Computed values

1. gas-phase reaction P(NHtBu)3 → P(NHtBu)2 + NHtBu: CCSD(T)//PBE0-D3(BJ) (remark: not checked against measurements) bond dissociation enthalpy at 298 K 313.4 kJ mol⁻¹
2. W_2/NH-TiN(111) (full NH layer on the next N sites), no reaction with the surface: PBEsol (remark: the same calculation in r2SCAN+rVV10 missed its lab check; rests on an intact structure that is metastable against reacting with the surface; an idealized termination) energy of the heaped or upright form less the flat-lying form 1.79 eV
3. reaction Ru(Me-amd)(CO)* → Ru(CO)* + Me-amd* on Ru/Si-terminated CsCl-type RuSi(110), Me-amd: N,N'-dimethylacetamidinate: rev-vdW-DF2 (remark: this method puts whole depositions too far uphill) reaction energy for separately adsorbed reactants and products 0.68 eV
4. reaction Ir(CO)4(g) → Ir(CO)3(g) + CO(g): r2SCAN-D4//ωB97X-D3(BJ) (remark: not checked against measurements) dissociation energy at 0 K 1.64 eV